Task: estimate the r²SCAN+rVV10 result for the etch step (*O)2Si(OH)2 + HI(g) → (*O)2SiI(OH) + H2O(g) (HI replacing OH) on hydroxylated α-quartz SiO$_2$(0001) surface with a geminal silanol density of 9.7 OH/nm² (1.44 nm² slab cell) (remark: the saddle covers only a later part of the step).
Answer: silicon-iodine distance in the transition-state geometry, for the bond that forms 2.57 Å, oxygen-hydrogen distance in the transition-state geometry, for the bond that forms 0.97 Å, iodine-hydrogen distance in the transition-state geometry, for the bond that breaks 2.63 Å, silicon-oxygen distance in the transition-state geometry, for the bond that breaks 2.41 Å and lower bound on ν‡, the imaginary frequency at the saddle point 75 cm-1

Q: What does r²SCAN+rVV10 give for the etch step (*Si)SiI3 + I(g) → *Si• + SiI4(g) (I• breaking the last Si-Si back bond) on Si(111) with a full layer of H, one on each top Si atom (1.15 nm² slab cell) (remark: its electronic state is in doubt)?
A: The silicon-iodine distance in the transition-state geometry, for the bond that forms is 2.60 Å, the Si-Si distance at the transition state, a bond that the reaction breaks is 2.69 Å and the lower bound on ν‡, the imaginary frequency at the saddle point is 227 cm-1.